DFT results

We ran DFT-r2SCAN on the neutral V(Ag) defect (16-fold site) in rhombohedral Ag6Pd7 (space group R-3m, no. 166) (52-atom simulation cell) and found that its electronic density of states near the Fermi level (within about 0.4 eV) is 0.574 states/eV per atom.
When monoclinic ZnCd4STeSe3 (space group C2, no. 5) is calculated with PET-MAD-S 1.6 (machine-learned potential), the shear modulus (VRH average) is 17.31 GPa, the VRH Young's modulus is 46.52 GPa, the highest Γ-point phonon frequency of the simulation cell is 270.4 cm⁻¹, the mixing enthalpy with respect to Imm2 Cd4ZnSTe4 and Imm2 Cd4ZnSSe4 is 5.826 meV per atom, the Poisson's ratio νH in the Hill approximation is 0.343 and the longitudinal wave speed cL in a polycrystal is 3.663 km s⁻¹.
We ran DFT-PBEsol on a (101) slab of Cu5AgPt4 (film thickness ca. 8 Å, Miller indices {501} in the underlying tetragonal lattice, Ni substitution at the outermost Cu positions) and found that its vacuum work function is 5.00 eV.
When the Si(Li) defect in rhombohedral FeLa2LiO6 (space group R-3, no. 148) (site fraction 1/4) is calculated with DFT-PBEsol (remark: not the ground state), the total magnetization of the cell is 14.97 Bohr magnetons and the largest on-site spin moment is 2.957 Bohr magnetons.
When the neutral Mn(i) defect in monoclinic K2H2MnOF5 (space group P2_1/m, no. 11) (44-atom simulation cell) is calculated with DFT-HSE06 (remark: not the ground state; doubtful: the result may owe much to the strain of another method's geometry), the computed largest spacing between adjacent energy levels near the Fermi level is 2.204 eV and the computed HOMO-LUMO gap is 0.272 eV.
We ran DFT-PBEsol on the neutral V(Pt) defect (site 1 of 3) in tetragonal GaZn3Pt4Ca2 (space group P-4m2, no. 115) (30-atom simulation cell) and found that its electronic density of states near the Fermi level (within about 0.4 eV) is 0.357 states/eV per atom.
When monoclinic Li3K2Br5 (space group C2/m, no. 12) is calculated with DFT-HSE06, the computed largest spacing between adjacent energy levels near the Fermi level is 5.781 eV and the computed HOMO-LUMO gap is 5.781 eV.
When the neutral Cu(i) defect in breathing pyrochlore Cr4GaCuS8 (28-atom simulation cell) is calculated with HSE03 (remark: not the ground state; doubtful: the moment doesn't fit the electron count, so bands are partly filled on this k-mesh), the computed largest spacing between adjacent energy levels near the Fermi level is 0.511 eV, the computed HOMO-LUMO gap is 0.000 eV, the total magnetization of the cell is 24.5 Bohr magnetons and the largest on-site spin moment is 3.211 Bohr magnetons.